DFT results

Calculations on the (100) surface of Co3Pd in Imm2, orthorhombic (film thickness 7.7 Å) with DFT-PBE (remark: doubtful: it includes the strain energy of another functional's geometry) yield a surface energy per unit area of 2.27 J/m^2. Calculations on the (11-20) surface of TaWN2 in P3m1 (6.1 Å film) with PET-OMAD-S (machine-learned potential) yield a surface energy per unit area of 1.41 J/m^2. Calculations on the (100) surface of NiCu6 in C2/m, monoclinic (film thickness 8.4 Å) with WC (remark: doubtful: it includes the strain energy of another functional's geometry) yield a surface energy per unit area of 1.80 J/m^2. With DFT-PBE, we obtain for the (11-20) surface of Ga2NP in R3m, rhombohedral (film thickness 5.3 Å) a surface energy per unit area of 0.65 J/m^2. With DFT-r2SCAN, we obtain for the (010) surface of Al2GaAs3 in Imm2, orthorhombic (film thickness 6.1 Å) a surface energy per unit area of 0.93 J/m^2. Calculations on the (11-20) surface of ordered In0.5Ga0.5As in P3m1, trigonal (film thickness 10.4 Å) with r2SCAN+rVV10 yield a surface energy per unit area of 0.61 J/m^2. Calculations on the (11-20) surface of GaAl2P3 in P3m1, trigonal (film thickness 7.7 Å) with DFT-PBEsol (remark: doubtful: it includes the strain energy of another functional's geometry) yield a surface energy per unit area of 0.98 J/m^2. With PET-OMat-S (machine-learned potential), we obtain for the (001) surface of Ti2VC3 in Immm, orthorhombic (film thickness 4.5 Å) a surface energy per unit area of 3.34 J/m^2.